Calculated properties

Task: estimate the r²SCAN result for V_O + Cl near the interface of a-Al2O3 on a-InGaZnO4 (2.4 Å from interface 1 on the amorphous InGaZnO4 side) (remark: one site in one model; shallow levels aren't counted).
Answer: stable charge state q for any EF in the a-InGaZnO4 gap 1 e

Task: estimate the r²SCAN result for Sn on Ga's site near the interface of amorphous HfO2 on amorphous InGaZnO4 (6.2 Å into the amorphous InGaZnO4 from interface 1) (remark: one site in one model; shallow levels aren't counted).
Answer: stable charge state q for any EF in the a-InGaZnO4 gap 1 e

Q: What does HISS give for W_Ga+F near the a-SiO2/a-InGaZnO4 interface (model 2) (6.8 Å from interface 1 on the amorphous InGaZnO4 side) (remark: one site in one model; shallow levels aren't counted; includes a wider rearrangement of the stack)?
A: The stable charge state q for any EF in the a-InGaZnO4 gap is 2 e.